Simulation summary

We ran PBEsol ΔSCF on r2SCAN+rVV10 geometries on a surface Hf atom (bonded to 6 O, and to Cl of the adsorbate; 3.1 Å below the adsorbate-free surface's top heavy atom) beside intact adsorbed SnCl4 on amorphous HfO2 with 6.7 OH groups/nm² (coverage 0.84 per nm²) (remark: its lab check passed, but had no case like this; one small patch, and a learned potential made the glass; less sure for a transition metal in a compound) and found that its Hf 4f7/2 CLS relative to the substrate component is 0.51 eV.